Computed values

Task: estimate the RPBE result for As at the Σ17 (530)[001] symmetric tilt grain boundary in bcc Mo (one solute atom per 0.87 nm²) (remark: the same calculation in r2SCAN missed its lab check).
Answer: min E_seg vs. substitutional solute in bulk Mo (E_seg < 0: segregation favored) -0.91 eV